rock-salt NbC (Fm-3m) was studied in DFT (LDA), where its density of states within about 0.4 eV of the Fermi level equals 0.373 states/eV per atom. Within r²SCAN-L, Zr5Al3N (No. 193) is found to have a density of states within about 0.4 eV of the Fermi level of 0.703 states/eV per atom. UCoGa5 (No. 123) was studied in DFT (LDA), where its density of states within about 0.4 eV of the Fermi level equals 0.896 states/eV per atom. Within BEEF-vdW, CaMgAg4Au (No. 119) is found to have a density of states within about 0.4 eV of the Fermi level of 0.386 states/eV per atom and an energy of mixing from CaMgAg5 and CaMgAu5 in the I-4m2 structure of 5.369 meV/atom. Si replacing In (site 3 of 3) in Pt3In2 (No. 194) (on 1 of 16 sublattice sites) was studied in r²SCAN+D3(BJ)-ATM, where its density of states within about 0.4 eV of the Fermi level equals 0.214 states/eV per atom. Within DFT (r2SCAN), IrIn3 (No. 62) is found to have a density of states within about 0.4 eV of the Fermi level of 0.359 states/eV per atom. S replacing O (site 4 of 9) in YZr4O9 (No. 1) (dopant: S, 5.56%) was studied in SCAN+rVV10 (remark: doubtful: the average over energy may be far from the value at the Fermi level itself, and can even change the other way), where its density of states within about 0.4 eV of the Fermi level equals 0.198 states/eV per atom. A neutral Pt-site vacancy in Ru3PtPd2Si3 (No. 6) (36-atom supercell) was studied in r²SCAN+rVV10, where its density of states within about 0.4 eV of the Fermi level equals 0.654 states/eV per atom. A neutral Hf self-interstitial in Hf3ZrSe3Te5 (No. 156) (48-atom supercell) was studied in OFR2, where its density of states within about 0.4 eV of the Fermi level equals 0.315 states/eV per atom. Within DFT (PBEsol), a neutral Si-site vacancy (site 3 of 4) in Si2CGe (No. 26) (32-atom supercell) is found to have a density of states within about 0.4 eV of the Fermi level of 0.148 states/eV per atom. Mn5Si3-type pentavanadium trisilicide was studied in DFT (PBEsol), where its density of states within about 0.4 eV of the Fermi level equals 0.941 states/eV per atom. Ti2TaAlC2 (No. 164) was studied in DFT (r2SCAN), where its density of states within about 0.4 eV of the Fermi level equals 0.326 states/eV per atom. Ba2CoAgN (P4/mmm) was studied in HSEsol, where its density of states within about 0.4 eV of the Fermi level equals 0.391 states/eV per atom. NbW2S3Se3 (P3m1) was studied in rVV10, where its density of states within about 0.4 eV of the Fermi level equals 0.274 states/eV per atom. Within HISS, a neutral Ir-site vacancy (site 1 of 3) in Ta3Ir5 (No. 65) (32-atom supercell) is found to have a density of states within about 0.4 eV of the Fermi level of 0.357 states/eV per atom. Within hybrid DFT (HSE06), a substitutional Co impurity in rhodium metal (No. 225) (on 1 of 27 sublattice sites) is found to have a density of states within about 0.4 eV of the Fermi level of 0.901 states/eV per atom, a spin polarisation near the Fermi level of 5.88 %, a net spin moment of the cell of 6.668 μB and a largest spin moment on one atom of 2.483 μB. F replacing N in Ti2AlN MAX phase (on 1 of 8 sublattice sites) was studied in hybrid DFT (HSE06), where its density of states within about 0.4 eV of the Fermi level equals 0.340 states/eV per atom. Within r²SCAN-L, Pb replacing Ge in Au3Cu2Ge (No. 123) (on 1 of 4 sublattice sites) is found to have a density of states within about 0.4 eV of the Fermi level of 0.315 states/eV per atom. Within hybrid DFT (HSE06), a neutral Bi-site vacancy in Ti4CuBi2 (No. 15) (28-atom supercell) is found to have a density of states within about 0.4 eV of the Fermi level of 0.859 states/eV per atom. Within hybrid DFT (HSE06), a neutral Zn-on-Co antisite in RhCoZnAl (F-43m) (32-atom cell) is found to have a density of states within about 0.4 eV of the Fermi level of 0.236 states/eV per atom. Within HSE03, Y4IrSi7 (No. 63) (two solute atoms far from each other) (remark: doubtful) is found to have a density of states within about 0.4 eV of the Fermi level of 0.298 states/eV per atom. Within DFT (PBEsol), K replacing Sr (next to 12 Al, 3 Ca and 1 Sr) in Sr3CaAl8 (No. 160) (on 1 of 12 sublattice sites) is found to have a density of states within about 0.4 eV of the Fermi level of 0.538 states/eV per atom. Within DFT (r2SCAN), B substituting for C in Ti4SiC2S (P-6m2) (1 in 8) is found to have a density of states within about 0.4 eV of the Fermi level of 0.346 states/eV per atom. Within MS-PBEl, a neutral Mg-site vacancy (next to 12 Mg) in Mg7In (No. 225) (64-atom supercell) is found to have a density of states within about 0.4 eV of the Fermi level of 0.437 states/eV per atom. A neutral Zn-site vacancy in BaCaMgZn (No. 216) (32-atom supercell) was studied in r²SCAN+SOC, where its density of states within about 0.4 eV of the Fermi level equals 0.827 states/eV per atom. Within DFT (r2SCAN), Mg substituting for Zn (site 2 of 3) in Ca6Zn5Ga (C2/m) (1 in 15) is found to have a density of states within about 0.4 eV of the Fermi level of 0.574 states/eV per atom. Zr3Ti2NbN6 (No. 156) was studied in rSCAN, where its density of states within about 0.4 eV of the Fermi level equals 0.377 states/eV per atom. Within r²SCAN+SOC, HfTa5W6 (C2/m) is found to have a density of states within about 0.4 eV of the Fermi level of 0.876 states/eV per atom. Within DFT (r2SCAN), Cl replacing S (4-fold site) in Ir3S8 (No. 148) (on 1 of 24 sublattice sites) is found to have a density of states within about 0.4 eV of the Fermi level of 0.142 states/eV per atom. C substituting for N in Ca3MgN (Pm-3m) (1 in 7) was studied in hybrid DFT (HSE06), where its density of states within about 0.4 eV of the Fermi level equals 0.526 states/eV per atom. Within hybrid DFT (HSE06), Pt replacing Cu in V4AuCuC2 (No. 187) (on 1 of 4 sublattice sites) is found to have a density of states within about 0.4 eV of the Fermi level of 0.406 states/eV per atom. A neutral Pt-site vacancy (next to 6 Fe and 6 Ni) in Fe4Pt3Ni5 (No. 38) (24-atom supercell) was studied in DFT (PBEsol) (remark: doubtful: it relaxed to a cell whose proportions differ from the given one's by over 8%), where its density of states within about 0.4 eV of the Fermi level equals 1.065 states/eV per atom, its spin polarisation near the Fermi level equals -51.81 %, its net spin moment of the cell equals 30.88 μB and its largest spin moment on one atom equals 2.897 μB.